DFT results

formula & space group & functional & theoretical density [g cm⁻³] \\
\hline
Cu16InB15Se16S16 & P1 & r2SCANh & 5.03 \\